Computed values

| Crystal | Symmetry | System | Functional | Remark | Result |
|---|---|---|---|---|---|
| monoclinic BiAs₅S₂Te₇ | Cm, #8 | - | rVV10 | - | formation energy -0.05 eV per atom |
| monoclinic Cu₄Zn₂SiGeS₈ | C2, #5 | uniaxial ε_[010] = +3%, ε_⊥ = 0 | GGA-PBEsol | - | mean electron effective mass 0.17 electron masses |
| tetragonal PtCo₈ | I4/mmm, #139 | - | PBEsol+DMFT | - | largest lasting moment of a d shell in the paramagnet 0.902 μB; largest instantaneous moment of a d shell 1.668 μB; mass enhancement of the quasiparticles 2.468 |
| tetragonal K₅PtAuO₂ | P4/mmm, #123 | - | r²SCAN | - | elastic constant C44 8.72 GPa; Poisson's ratio (Hill average) 0.276; longitudinal speed of sound in a polycrystal 3.294 km/s; transverse speed of sound in a polycrystal 1.832 km/s; elastic Debye temperature 199.2 K |
| Ca3In2O6 | I4/mmm | - | HSE | - | volume 14.5 Å³ per atom |
| CdSn3S4 | R-3m | - | PET-OMAD-S (machine-learned potential) | - | elastic constant C44 32.99 GPa; Poisson's ratio (Hill average) 0.339; longitudinal speed of sound in a polycrystal 4.115 km/s; transverse speed of sound in a polycrystal 2.033 km/s; elastic Debye temperature 240.2 K |
| pyrite-type PbO2 | Pa-3 | +4.5% uniaxial strain along [001], other dimensions held | r²SCAN | - | energy relative to the unstrained cell 16.24 meV/atom; uniaxial stress, positive in tension 8.945 GPa |
| hexagonal Zr₆SiAs₂ | P6̄2m, #189 | - | AM05 | doubtful: it includes the strain energy of another functional's geometry | formation energy -0.95 eV per atom |
| BaLa2O4 | Cmcm | +0.75% uniaxial strain along [100] | vdW-DF-C09 | - | hole mass (harmonic mean over directions) 1.732 m_e |
| monoclinic Se₂S | P2₁, #4 | at a pressure of 2 GPa | GLLB-SC | - | calculated smallest direct gap 2.126 eV |
| monoclinic C₅RuSe₅ | C2/c, #15 | at a pressure of 2 GPa | r2SCAN+rVV10 | - | hole mass (harmonic mean over directions) 0.936 m_e |
| orthorhombic ScTaN₂O | Fmmm, #69 | - | r²SCAN | - | formation energy -1.93 eV per atom |
| hexagonal NbCoSi | P6̄2m, #189 | - | SevenNet-0 (machine-learned potential) | doubtful: it relaxed to a cell whose proportions differ from the given one's by over 8% | shear modulus (Hill average) 33.23 GPa; Young's modulus (Hill average) 94.23 GPa; elastic constant C11 251.7 GPa; elastic constant C12 177.4 GPa; elastic constant C13 181.6 GPa; elastic constant C33 185.8 GPa |
| Cr2ZrTi2CO4 | Imm2 | on the lattice of Cr2ZrTi2CN4 | GGA-PBEsol | - | density of states within about 0.2 eV of the Fermi level 0.640 states/eV per atom; spin polarisation near the Fermi level 25.24 %; largest spin moment on one atom 2.008 μB |
| tetragonal Ba₂AsH | P4/nmm, #129 | - | GGA-PBEsol | - | formation energy -0.91 eV per atom |
| trigonal Ni₅Cu₇ | P3m1, #156 | under biaxial strain of -1.2% in the (0001) plane | PET-OMat-S (machine-learned potential) | - | energy relative to the unstrained cell 3.634 meV/atom; mean in-plane stress, positive in tension -4.482 GPa |